{"formula": "ZrTi2N3", "sg": "I4/mmm", "xc": "PET-OMAD-S (machine-learned potential)", "formation energy [eV per atom]": -1.91}
{"formula": "CdZnSeTe", "sg": "R3m", "xc": "DFT (PBEsol)", "formation energy [eV per atom]": -0.30}
{"formula": "NbGe₃", "sg": "Pm3̄n", "xc": "DFT (PBE)", "formation energy [eV per atom]": 0.15}
{"formula": "ThCr2Si2-type LaCo₂Si₂", "xc": "PET-OMat-S (machine-learned potential)", "formation energy [eV per atom]": -0.73}
{"formula": "GaSb₃Te₆", "case": "2D form", "xc": "PET-OMAD-S (machine-learned potential)", "formation energy [eV per atom]": -0.10}
{"formula": "Re₂Mo₂S₃Te₅", "sg": "Pm", "xc": "r²SCAN+D3(BJ)", "formation energy [eV per atom]": -0.36}
{"formula": "ordered W₀.₂₅Mo₀.₇₅", "sg": "P2/m", "xc": "SevenNet-l3i5 (machine-learned potential)", "formation energy [eV per atom]": -0.03}
{"formula": "TiCoNiAl", "sg": "P4mm", "xc": "DFT (PBEsol)", "remark": "doubtful: it includes the strain energy of another functional's geometry", "formation energy [eV per atom]": -0.50}